DFT results

hexagonal CsBaSb (space group P-62m) by r2SCAN+rVV10 → average volume per atom 46.4 Å³ per atom